| crystal | space group | case | functional | remark | mean atomic volume [Å^3/atom] |
|---|---|---|---|---|---|
| Al3 As1 Sb2 | #44 | -2% equibiaxial strain in (001) | PET-MAD-S 1.6 (machine-learned potential) | - | 26.6 |
| La1 Sb2 Sm1 Te2 | #99 | +1.5% equibiaxial strain in (100) | PET-OMat-S (machine-learned potential) | - | 31.0 |
| LaSc2N3 | P-3m1 | - | r²SCAN | - | 13.6 |
| As1 In3 P1 Sb1 | #44 | +0.75% equibiaxial strain in (100) | PET-MAD-S 1.6 (machine-learned potential) | - | 29.8 |
| scandium lead tantalum oxide (ScPb2TaO6) | #38 | +1% strain applied along the [001] axis | MACE-MPA-0 (machine-learned potential) | - | 14.4 |
| titanium cobalt nickel silicide (TiCo2NiSi2) | #26 | -1.5% strain applied along the [100] axis | GGA-PBEsol | - | 11.4 |
| TiCr3N2 | Imm2 | - | PET-OMat-S (machine-learned potential) | doubtful: it relaxed to a cell whose proportions differ from the given one's by over 8% | 10.5 |
| Al2PAs | R-3m | -1% biaxial strain in the (0001) plane | GGA-PBE | - | 17.2 |
| gadolinium iron boride (GdFe12B6) | #166 | - | PBE+U | - | 10.3 |
| Mg1 N2 Si1 | #156 | - | r²SCAN | - | 10.8 |
| platinum palladium nickel silicide (PtPd2Ni3Si3) | #6 | - | optB88-vdW | - | 13.4 |
| Ta-W-Mo compound Ta2WMo2 | #69 | +1.5% equibiaxial strain in (001) | rSCAN | - | 16.8 |